Calculated properties

tetragonal Ta-Cu compound Ta3Cu2 (space group #139)
functional: r2SCAN
remark: without LO-TO splitting
highest Γ-point phonon frequency: 203 cm-1

hexagonal tantalum tungsten rhenium phosphide (TaW2ReP4) (space group #187)
functional: WC
calculated energy gap: 0.0 eV